Simulation summary

formula, space group, theory, remark, magnetic moment [μB/atom]
Ca3 Fe2 O12 Re2, "P1, no. 1", r²SCAN+U, -, 0.00
Ca1 Cu1 O2, "P4/mmm, no. 123", r²SCAN+rVV10, -, 0.00
Al1 Au1 Cd2 S4, "Fmm2, no. 42", r2SCAN, -, 0.00
Bi3 Ga1 Nb12 O36, "Cm, no. 8", r²SCANh, -, 0.00
Al1 Mn2 Rh3, "Cmmm, no. 65", r2SCAN, -, 0.00
Mg1 Rh1 Sn4, "I4/mcm, no. 140", r2SCAN, -, 0.00
Fe19Si12O48, P-1, r²SCAN+U, -, 0.03
Zr2CSe MAX phase, P63/mmc, r²SCAN+rVV10, -, 0.00
B2 Fe3 Zn1, "C2/m, no. 12", r2SCAN, the magnetic order is undecided, 0.00
Al1 Ba3 N3, "P63/m, no. 176", r2SCAN, -, 0.00
O2 S1 Sc2, "P63/mmc, no. 194", HSE06, -, 0.00
Ag4 Ir3 Lu1 O32 S8, "C2/m, no. 12", HSE06, -, 0.00